Calculated properties

Crystal, Space group, Method, Remark, Result
Ba2Zn3Al5, Ibam, r²SCAN, -, resistivity times mean free path along worst axis 22.5 ×10⁻¹⁶ Ω m²
In1 O2 V1, C2/m, r2SCAN+U, -, states at the Fermi level 0.055 per eV per atom
Ni1 Sb1 Te3, C2/m, r2SCAN+rVV10, -, mean Bader basin volume (Ni) 12.6 Å³; mean Bader basin volume (Sb) 28.5 Å³; mean Bader basin volume (Te) 30.8 Å³
Co1 Ga1 Mn1 Pd1, F-43m, r²SCAN, -, "electrons per atom (filled shells, Mn 3d) 5.6; band centre from the Fermi level (filled shells, Mn 3d) -2.60 eV; electrons per atom (filled shells, Co 3d) 7.9; band centre from the Fermi level (filled shells, Co 3d) -1.89 eV; electrons per atom (filled shells, Pd 4d) 9.3; band centre from the Fermi level (filled shells, Pd 4d) -3.94 eV"
TaFe2, Fd-3m, r²SCAN, -, nearest neighbours (Fe–Fe) 2.42 Å; nearest neighbours (Ta–Fe) 2.84 Å
C14H18Cl2CrN2, P-1, r2SCAN+rVV10, -, other spins edge below the valence band top 1.40 eV; other spins edge above the conduction band bottom 0.11 eV
Bi3 O8 Os1, P-1, r²SCAN, -, nearest neighbours (Os–O) 1.79 Å; nearest neighbours (Bi–O) 2.18 Å
MnSO3·3H2O, P212121, r2SCAN+U+rVV10, -, nearest neighbours (H–O) 0.97 Å; nearest neighbours (S–O) 1.54 Å; nearest neighbours (Mn–O) 2.15 Å
Na2 O6 Si1 U1, I41/acd, r²SCAN, -, energy of formation -2.84 eV per atom
Cl6 Rb2 Ta1, I4/mmm, r2SCAN+rVV10, -, mean electron mass 1.80 electron masses
Ni5GaSb, P4/mmm, r²SCAN, "metallic, and in good metals electrons carry most of the heat", bulk over shear modulus 2.60; longitudinal sound speed 5.37 km/s; transverse sound speed 2.70 km/s; mean sound speed 3.03 km/s; Debye temperature 385 K; minimum lattice thermal conductivity 1.1 W/(m K)
Ag2 Nb3 S6 Te1, Amm2, r²SCAN, -, mean Bader basin volume (Ag) 21.5 Å³; mean Bader basin volume (Nb) 12.9 Å³; mean Bader basin volume (Te) 30.7 Å³; mean Bader basin volume (S) 20.8 Å³
Fe2 Pt6 Rh1, C2/m, r²SCAN, -, states at Fermi level with spin-orbit coupling 0.83 per eV per atom; cohesive energy with spin-orbit coupling 5.25 eV/atom
ordered AgAlTe0.5S1.5, C2, r²SCAN, -, gap slope with pressure 33.6 meV/GPa; calculated gap slope with log volume -2.02 eV; calculated least direct gap slope with log volume -2.08 eV; hydrostatic bulk modulus 59.9 GPa
Au4 Ca3 In2, C2/m, r²SCAN, -, states at Fermi level with spin-orbit coupling 0.51 per eV per atom
Ga1 Mg1 Mn1 O4, P4122, HSE06, -, calculated least direct gap 3.04 eV
TlNO3-II, -, r²SCAN, -, "electrons per atom (filled shells, O 2p) 4.5; band centre from the valence band top (filled shells, O 2p) -3.09 eV"
Sc5ZrAs6, C2/m, r²SCAN, -, mean Bader charge (Sc) 1.66 e; mean Bader charge (Zr) 1.80 e; mean Bader charge (As) -1.68 e
In2 P4 Sn1 Zn1, I-42m, GW (G0W0@r2SCAN), -, calculated band gap 1.47 eV
Ho2 Ni12 P7, P-6, r²SCAN, -, states at the Fermi level 0.47 per eV per atom
ZrWAl, Imma, r²SCAN, -, field gradient Vzz (Zr) -3.44 ×10²¹ V/m²; field gradient's asymmetry (Zr) 0.06; quadrupole coupling size (Zr) 14.7 MHz; highest NQR line (Zr) 4.39 MHz; field gradient Vzz (W) 8.96 ×10²¹ V/m²; field gradient's asymmetry (W) 0.83
As1 O5 Sb1, C2/c, r²SCAN, -, energy above hull 9 meV/atom; cohesive energy 4.18 eV/atom; density 4.89 g/cm³; formation energy with spin-orbit coupling -1.373 eV/atom
Ba2 Li1 Si3, Fddd, r²SCAN, -, volume 27.0 Å³ per atom
Cu3 O12 V4, Im-3, r²SCAN, -, magnon bandwidth 463 meV